First-principles data

| crystal | space group | theory | calculated band-gap energy [eV] |
|---|---|---|---|
| Pb2VO(PO4)2 | P21/c | hybrid DFT (HSE06) | 3.90 |
| La3CuO6 | Cmc21 | DFT (r2SCAN) | 0.69 |
| Tc2O5 | C2/c | hybrid DFT (HSE06) | 0.00 |
| CsLuCdTe3 | Cmcm, No. 63 | hybrid DFT (HSE06) | 2.19 |